formula, system, method, remark, result
gas-phase reaction Hf(NEtMe)4 + H2S → Hf(NEtMe)3(SH) + HNEtMe, -, ωB97M-V//PBE0-D3(BJ), not checked against measurements, reaction enthalpy at 298 K -42.4 kJ/mol; Gibbs energy of reaction at 298 K and 1 bar -51 kJ/mol; Gibbs energy of reaction at 500 K and 1 bar -59 kJ/mol; Gibbs energy of reaction at 700 K and 1 bar -67 kJ/mol
protonolysis reaction SnCl₄(g) + N₂H₄(g) → Sn(NH₂NH)Cl₃(g) + HCl(g), -, PW6B95-D3(BJ)//ωB97X-D3(BJ), -, reaction enthalpy at 298 K 67.7 kJ/mol
the gas-phase reaction Al(Me-amd)Cl2 → Al(Me-amd)Cl + Cl, "Me-amd: N,N'-dimethylacetamidinate", r2SCAN+rVV10//PBE0-D3(BJ), not checked against measurements, reaction enthalpy at 298 K 510.2 kJ/mol
gas-phase reaction HfI4 + SiH3NHSiH3 → Hf(N(SiH3)2)I3 + HI, second reactant: a molecular model of an imide bridge; surface modeled: silicon nitride, PW6B95-D3(BJ)//ωB97X-D3(BJ), "not checked against measurements; the new group bends back onto the metal, which a surface may not allow", reaction enthalpy at 298 K 34.8 kJ/mol
the gas-phase ligand exchange In(CH3)3 + Al(C2H5)3 → In(C2H5)(CH3)2 + Al(C2H5)2(CH3), -, ωB97M-V//ωB97X-D3(BJ), not checked against measurements, reaction enthalpy at 298 K -2.0 kJ/mol; Gibbs energy of reaction at 100 °C and 1 bar -7.0 kJ/mol; Gibbs energy of reaction at 200 °C and 1 bar -8.5 kJ/mol; Gibbs energy of reaction at 300 °C and 1 bar -9.9 kJ/mol; Gibbs energy of reaction at 400 °C and 1 bar -11.4 kJ/mol
gas-phase reaction BMe2(O2CH) → BHMe2 + CO2, -, r2SCAN-D4//PBE0-D3(BJ), not checked against measurements, reaction enthalpy at 298 K 75.3 kJ/mol
gas-phase reaction HfCpCl3 + Si(OCH3)(OSiH3)3 → Hf(CH3O)CpCl2 + SiCl(OSiH3)3, second reactant: a molecular model of a methoxy group; surface modeled: silica, PW6B95-D3(BJ)//ωB97X-D3(BJ), not checked against measurements, reaction enthalpy at 298 K 30.4 kJ/mol
gas-phase reaction CH3C(CH3)NC(CH3)O → CH3C(CH3)NCO + CH3, -, PBE0-D3(BJ), -, reaction enthalpy at 298 K 289.1 kJ/mol; reaction entropy at 298 K and 1 bar 171 J/(mol K)
the gas-phase reaction CH3CH(CH3)NCHCHO → CH3C(CH3)NCHCHO + H, -, PBE0-D3(BJ), not checked against measurements, reaction enthalpy at 298 K 298.8 kJ/mol; reaction entropy at 298 K and 1 bar 124 J/(mol K)
gas-phase reaction Ru(C6H6)(chd) → Ru(C6H6) + chd, "chd: 1,3-cyclohexadiene", r2SCAN+rVV10//PBE0-D3(BJ), not checked against measurements, reaction enthalpy at 298 K 366.0 kJ/mol
the gas-phase reaction MoCl5 + Si(O)(OSiH3)2 → Mo(OSiCl(OSiH3)2)Cl4, "second reactant: a molecular model of a silanone, which is an Si=O; surface modeled: silica", r2SCAN-D4//ωB97X-D3(BJ), not checked against measurements, reaction enthalpy at 298 K -311.8 kJ/mol
the gas-phase reaction Si3H8 → SiH3SiSiH3 + H2, -, rev-vdW-DF2//PBE0-D3(BJ), not checked against measurements, reaction enthalpy at 298 K 213.5 kJ/mol